DFT results

formula, case, theory, remark, ⁶⁷Zn NQCC (C_Q) [MHz], asymmetry parameter of the nuclear quadrupole interaction
"InGaZnO₄ (amorphous, quench rate = 270 K/ps)", "Zn atom (bonded to 5 O at 2.05 to 2.11 Å), pristine, quenched model 7", DFT (r2SCAN), such values missed their lab check; a learned potential made the glass, 14.6, 0.35